Task: estimate the HSE06 result for the (110) face of KNa2P (space group Fm-3m) (7.6 Å film).
Answer: theoretical energy gap 0.64 eV